Simulation summary

* gas-phase dissociative electron attachment e⁻ + Se(SiMe3)F → Se(SiMe3)⁻ + F: CCSD(T)//ωB97X-D3(BJ) (remark: not checked against measurements) thermochemical threshold energy at 0 K 0.81 eV
* amorphous multicomponent oxide with In, Ga and Zn cations in a mole ratio of 10:1:1, O atom (of those within 4 Å) whose 1s level changes most at interstitial H (charge -1): LAK on r2SCAN geometries (remark: such values missed their lab check; a learned potential made the glass; some sites include a lasting rearrangement of the glass; most sites probably have a lower form) size of the quadrupole coupling C_Q of ¹⁷O (mean over 15 sites) 3.16 MHz, size of the quadrupole coupling C_Q of ¹⁷O (lowest of 15 sites) 1.33 MHz, size of the quadrupole coupling C_Q of ¹⁷O (highest of 15 sites) 5.10 MHz, scatter (1σ) of the size of the quadrupole coupling C_Q of ¹⁷O (over 15 sites) 1.17 MHz, size of the quadrupole coupling C_Q of ¹⁷O (mean over the 6 sites where it's bonded to 3 In) 3.91 MHz, size of the quadrupole coupling C_Q of ¹⁷O (mean over the 4 sites where it's bonded to 3 In and 1 Ga) 2.80 MHz
* the gas-phase dissociative ionization e⁻ + ZrOF2 → ZrF2 + O⁺ + 2 e⁻: ωB97M-V//ωB97X-D3(BJ) (remark: not checked against measurements; a ground state's spin is unsure) thermochemical threshold energy at 0 K 21.26 eV
* gaseous Mo(CO)5(PF3)⁺, doublet, cation of: pentacarbonyl(trifluorophosphine)molybdenum: ωB97X-D3(BJ) Mo-C distance (center to ligand) 2.115 Å, Mo-P distance 2.412 Å, smallest C-Mo-C angle 86 degrees, largest C-Mo-C angle 179 degrees, smallest C-Mo-P angle 86 degrees, largest C-Mo-P angle 179 degrees
* (0001)-oriented α-Al2O3 with its surface hydroxylated to 15.3 bridging OH per nm², surface O atom (bonded to H and 2 Al, and to Al of the adsorbate; level with the adsorbate-free surface's top heavy atom; one of 2 alike) beside the adsorbed product of the step O-AlCl2* + H2O → O-AlCl(OH)* + HCl (earlier: AlCl3 monomer binds at O-H and loses Cl as HCl), coverage 0.73 per nm²: HSE06 ΔSCF on r2SCAN+rVV10 geometries (remark: its lab check passed, but had no case like this; the product may have lower forms) core-level O 1s binding energy (from the vacuum level of the adsorbate-free surface, calibrated to one measured line) 536.50 eV, core-level O 1s binding-energy shift (relative to the substrate's own line) 2.35 eV
* atomic Cl adsorbed on fluorinated monoclinic HfO2(-111), with 18.3 F per nm², coverage 0.76 per nm²: r2SCAN+rVV10 (remark: the surface is metastable, as it has a lower form; a bond of the surface opens) deformation energy of the surface 0.31 eV, interaction energy of the deformed adsorbate and surface -0.76 eV, nonlocal dispersion term of the adsorption energy -0.17 eV, zero-point energy change on adsorption 0.02 eV, highest harmonic wavenumber of the adsorbate 145 cm-1
* free-standing (101) slab of tetragonal (P42/nmc) ZrO2 with 6 cation layers, indexed on a 3.6 × 3.6 × 5.2 Å cell, bare, doped with 2 Al for Zr and 1 O vacancy per 45 Å² cell, dopants in the second cation layer: LDA on r2SCAN+rVV10 geometries (remark: the same calculation in r2SCAN+rVV10 missed its lab check; the doped film is only metastable with the dopants in the middle) segregation energy from the film's middle (negative if favorable) -0.468 eV per Al
* dissociation of adsorbed RuO3 into adsorbed RuO2 and O on C-precovered Ru(0001) (3.9 C atoms per nm²), 1.02 nm² cell: harmonic transition-state theory on RPBE//rev-vdW-DF2 (remark: the layer rearranges into a higher form than its reference, and a lower one may exist; an adsorbed state may be short-lived; the search may have missed a lower arrangement of the layer) log10 of the forward rate constant in s⁻¹ (200 °C) 13.0, log10 of the forward rate constant in s⁻¹ (300 °C) 13.1, log10 of the forward rate constant in s⁻¹ (400 °C) 13.1
* the reaction SiF4* → SiF3* + F* on Co/Si-terminated CoSi(100): RPBE//rev-vdW-DF2 (remark: not checked against measurements) reaction energy (each species adsorbed separately) -0.45 eV
* HCO* on mixed Ru/Si-terminated RuSi(110) (CsCl structure): r2SCAN+rVV10//rev-vdW-DF2 (remark: the same calculation in rev-vdW-DF2 missed its lab check) formation energy (against CH4(g), H2O(g) and H2(g)) 1.94 eV
* bare Cu(111), tetrakis(dimethylamido)hafnium adsorbed on a full inhibitor layer of (dimethylamino)dimethyl(octyl)silane (bound by SiMe2(nOct)(NMe2) → SiC12H28N* + ½ H2; 1.3 per nm²), less one molecule per cell,, 1.48 nm² cell, gas at 10 Pa: transition-state theory on optB88-vdW//r2SCAN+rVV10 (remark: not checked against measurements; with estimated vibrations) log10 of the equilibrium fractional coverage by the intact molecule, ignoring reactions (250 °C) -3.7
* a single In adatom on Al(111), unreacted with the surface: r2SCAN+rVV10 (remark: this method missed its lab check) binding energy against the free atom (positive if bound) 2.41 eV
* scission of surface-bound CHCHC into surface-bound CHC and CH on Mo(110): rev-vdW-DF2 C-C distance in the transition state (breaking bond) 1.86 Å, magnitude of the transition state's imaginary frequency (rigid slab) 355 cm-1, net Bader charge on the adsorbate in the transition state -1.88 e, zero-point correction to the forward barrier -0.06 eV
* fluorine-on-oxygen substitutional defect in InGaZnO4 (amorphous): DD-PBE0 (remark: a learned potential made the glass; not checked against measurements) standard deviation over sites of the reaction energy of filling the O vacancy (from ½F2, charge 0 when empty and +1 when filled, Fermi level at the conduction band minimum) 0.42 eV, standard deviation over sites of the reaction energy of filling the O vacancy (from ½F2, charge +2 when empty and +1 when filled, Fermi level at the conduction band minimum) 0.47 eV
* single Cu adatom at a square-microfacet (A-type) step on the Pt(111) surface: transition-state theory on PBEsol (remark: the same calculation in r2SCAN+rVV10 missed its lab check on barriers) rate per path of hopping on the terrace (25 °C) 1.2e+09 s⁻¹, rate per path of hopping on the terrace (100 °C) 5.7e+09 s⁻¹, rate per path of hopping on the terrace (250 °C) 3.2e+10 s⁻¹, rate per path of hopping on the terrace (400 °C) 8.5e+10 s⁻¹
* the gas-phase dissociative electron attachment e⁻ + Sc(SH)3 → Sc(SH)2 + SH⁻: PBE0-D3(BJ)//ωB97X-D3(BJ) (remark: not checked against measurements) thermochemical threshold energy at 0 K 1.72 eV
* hexagonal Ta2AlC (P63/mmc), W replacing Al (WAl): r²SCAN (remark: not checked against measurements) solution energy (against bulk W and bulk Al) 1.49 eV
* V_O near the a-Al2O3/a-SiO2 interface, 5.9 Å into the amorphous SiO2 from interface 2, at a site bonded to 2 Si: HSE (remark: one site in one model; a metastable level; not converged with the cell's size; this method missed its lab check; includes rebonding) vertical level above valence band of amorphous Al2O3 (charge +1 to 0) 5.80 eV, relaxation energy after the vertical transition (charge +1 to 0) 5.03 eV, mass-weighted displacement ΔQ between the charge states (+1/0) 14.9 amu^½ Å
* cyclo[CH(SiH3)CHCHCHCH](a) → Cp(a) + SiH3(a) step on a TaSi2(10-12) slab with Si termination: harmonic transition-state theory on r2SCAN+rVV10//rev-vdW-DF2 (remark: the same calculation in rev-vdW-DF2 missed its lab check on barriers; an adsorbed state has a lower form, perhaps behind a barrier) log10 of the forward rate constant in s⁻¹ (200 °C) 10.1, log10 of the forward rate constant in s⁻¹ (300 °C) 10.6, log10 of the forward rate constant in s⁻¹ (400 °C) 11.0
* amorphous multicomponent oxide with In, Ga and Zn cations in a mole ratio of 3:2:1, O atom (neighbours Ga at 1.92 Å (which has 3 O), In at 2.16 Å (5 O), Zn at 2.19 Å (5 O), In at 2.32 Å (6 O); 3.04 Å from the defect) at an O vacancy holding one H (charge 0; as H on metal; the missing O was bonded to 2 In, 1 Ga and 1 Zn; nearest metals Ga at 1.9 Å, In at 2.4 Å, Zn at 2.5 Å, In at 2.6 Å and In at 3.6 Å): LAK on r2SCAN geometries (remark: a learned potential made the glass; it may ionize in a larger cell; this form is never the stable one in HSE06) net s spin on the atom (in its PAW sphere) 0.005 electrons, net p spin on the atom (in its PAW sphere) 0.042 electrons
* the gas-phase reaction AlEt2 → AlEt + Et: a collision-limit estimate on CCSD(T)//PBE0-D3(BJ) (remark: not checked against measurements) log10 of an upper bound on the high-pressure rate constant in s⁻¹ (200 °C) 1.6, log10 of an upper bound on the high-pressure rate constant in s⁻¹ (300 °C) 4.7, log10 of an upper bound on the high-pressure rate constant in s⁻¹ (400 °C) 6.9
* isolated neutral La–La atom pair, lowest electronic state found, relative to the separate atoms: scalar-relativistic MP2 (remark: not checked against measurements) interaction energy (2.6 Å apart) -2.667 eV
* regular O atom near the interface of amorphous SiO2 on β-Ga2O3(-201), 5.8 Å into the amorphous SiO2 from interface 2, total charge +1, reaction: among the atoms of O-H, a step that breaks O-H and forms O-H: HISS + transition-state theory with a kT/h prefactor (remark: one path at one site in one model; a more direct path may be much lower; not checked against measurements) log10 of the zero-point-corrected forward rate per second (at 125 °C) -7.3, log10 of the zero-point-corrected forward rate per second (at 400 °C) 1.2, log10 of the zero-point-corrected reverse rate per second (at 125 °C) -3.3, log10 of the zero-point-corrected reverse rate per second (at 400 °C) 3.5
* gas-phase reaction MoF6 + cyclo[CH2SiH2CH2SiH2] → Mo(CH2SiH2CH2SiH2F)F5, second reactant: a molecular model of a carbosilane ring of two Si; surface modeled: a low-k organosilicate: transition-state theory with Eckart tunneling on ωB97M-V//ωB97X-D3(BJ) (remark: not checked against measurements) log10 of the rate constant in cm³ molecule⁻¹ s⁻¹ (100 °C, high-pressure limit) -32.7, log10 of the rate constant in cm³ molecule⁻¹ s⁻¹ (200 °C, high-pressure limit) -29.0, log10 of the rate constant in cm³ molecule⁻¹ s⁻¹ (300 °C, high-pressure limit) -26.5, log10 of the rate constant in cm³ molecule⁻¹ s⁻¹ (400 °C, high-pressure limit) -24.8
* Mn substituting for W at the coincidence interface of tetragonal WSi2(110) with Ti-terminated TiN(111), one solute atom per 0.71 nm², matched at 4:9 surface cells, rotated by 0.2°, TiN strained by 1.2% and 0.4%: r²SCAN (remark: not checked against measurements; an idealized interface, with no sites tried inside the TiN) segregation energy from a substitutional site in bulk WSi2 (negative if bound) (most stable site) -0.86 eV
* monoclinic ZrO2 (P21/c), Os on Zr's site, in its lowest form at each charge: DD-r2SCAN (remark: not checked against measurements) relaxation volume (charge 0) -0.6 Å³
* a 5-layer stack of WSe2 in AbA BcB CaC BcB CaC stacking, sites lettered from the bottom, anions in capitals: r2SCAN+rVV10 spacing between the facing atomic planes of layers 1 and 2 (from the bottom) 3.276 Å, spacing between the facing atomic planes of layers 2 and 3 (from the bottom) 3.269 Å, spacing between the facing atomic planes of layers 3 and 4 (from the bottom) 3.270 Å, spacing between the facing atomic planes of layers 4 and 5 (from the bottom) 3.278 Å
* dissociative ionization of gaseous GeCl3I into GeCl2I + Cl⁺ + 2 e⁻ by electron impact: r2SCAN-D4//ωB97X-D3(BJ) (remark: not checked against measurements) thermochemical threshold energy at 0 K 16.60 eV
* α-quartz silicon(IV) oxide, Nb replacing Si (NbSi), charge -1, spin 1, about C2 symmetry, nucleus: O with 1 Si at 1.58 Å and 1 Nb at 1.97 Å, 1.97 Å from the atom with the most spin, mean of 2 alike: HSE net p spin on the atom (in its PAW sphere) 0.018 electrons
* gas-phase dissociation Ga(NEtMe)3⁻ → Ga(NEtMe)2 + NEtMe⁻: ωB97M-V//ωB97X-D3(BJ) (remark: not checked against measurements) dissociation energy at 0 K 2.67 eV
* bilayer of H-WSTe (S-W-Te from the bottom) on WSe2 in AbA BcB stacking, sites lettered from the bottom, anions in capitals, strained to a common lattice: r2SCAN+rVV10 (remark: not checked against measurements) valence band maximum relative to the vacuum above (at Γ) -3.796 eV, share of the valence band maximum on layer 1 from the bottom 57 %, share of the valence band maximum on layer 2 from the bottom 43 %, conduction band minimum relative to the vacuum above (at 0.56 of the way from Γ to K) -3.048 eV, share of the conduction band minimum on layer 1 from the bottom 3 %, share of the conduction band minimum on layer 2 from the bottom 97 %
* rock-salt TiN Σ3 (55-7)/(-1-13)[1-10] asymmetric tilt grain boundary: RPBE (remark: not checked against measurements) work of separation 2.38 J/m²